Crystal, Symmetry, System, Functional, Remark, Result
trigonal TiWC, P3m1, "+2% biaxial strain in the (10-10) plane, other dimensions held", SevenNet-0 (machine-learned potential), -, "energy relative to the unstrained cell 17.00 meV/atom; mean in-plane stress, positive in tension 10.22 GPa"
Au2PdIn, P4/mmm, -, PET-MAD-S 1.6 (machine-learned potential), -, lowest optical phonon at the zone centre (negative if imaginary) 60.39 cm⁻¹
monoclinic K2HfF6, C2/c, +2% biaxial strain in the (001) plane, PET-OMAD-S (machine-learned potential), -, "energy relative to the unstrained cell 2.640 meV/atom; mean in-plane stress, positive in tension 1.311 GPa"
GaAl5P3Sb3, Cm, +1% uniaxial strain along [010], PET-OMat-S (machine-learned potential), -, volume 25.5 Å³/atom
MoSeTe, -, 2D form, PBE, without LO-TO splitting, highest zone-center phonon 315 cm-1
tetragonal ordered Ge0.125Si0.875, I-42m, -, MS2, -, theoretical band gap 0.97 eV
trigonal CoIr3Ni2Si3, P3m1, -, MACE-MPA-0 (machine-learned potential), -, volume 13.9 Å³/atom
orthorhombic CrNbS4, Cmmm, spins alternating (010) planes, PBEsol, -, density 4.135 g/cm³; mean distance to the nearest neighbour 2.326 Å